Simulation summary

HSE06 predicts that C on Ti's site in Pb2ZrTiO6 (R3m) (remark: this charge state isn't settled) has a nearest-neighbour C–O distance, charge state +2 of 1.26 angstrom, a carbon displacement from the lattice site in the +2 charge state of 1.19 angstrom, a nearest-neighbour C–O distance, charge state 0 of 1.28 angstrom, a carbon displacement from the lattice site in the 0 charge state of 1.06 angstrom, a nearest-neighbour C–O distance, charge state -2 of 1.39 angstrom and a carbon displacement from the lattice site in the -2 charge state of 1.46 angstrom. r2SCAN with HSE06 band edges predicts that Hf_Al in corundum (Al₂O₃) (remark: spin-orbit coupling matters here, and is left out; less sure for a partly filled d or f shell; a charge may not be stable; the host's gap may be too narrow; this method missed its lab check) has a (−1/−2) level relative to the valence band maximum of 8.07 eV and a (−1/−2) level's depth below the conduction band minimum of 0.04 eV. r2SCAN + T-matrix and Boltzmann transport predicts that Ru_Si in 3C-SiC (#216) (N_defect = 1E+20 cm-3, zero defect charge) (remark: this method missed its lab check; may not be converged in the phonon mesh) has a kL (T = 200 K) of 302 W/mK, a kL (T = 400 K) of 178 W/mK and a kL (T = 600 K) of 127 W/mK. r2SCAN+rVV10 gives the reaction Si-CH3 + HCl → Si-Cl + CH4 of one molecule with one Si-CH3 bond in carbon-doped oxide (SiCOH) with two CH3 for every three Si (amorphous Si₂₇C₁₈O₄₅H₅₄ model) (one representative site, d(Si–C) = 1.84 Å, attacked Si bound to 3 O + 1 C, leaving C to 3 H + 1 Si, ∠Si–C–X = 111°, 111°, 111°) (remark: not checked against measurements; the glass is a bond-switching model) a reactant complex energy with respect to the isolated molecule and the empty glass of -0.26 eV.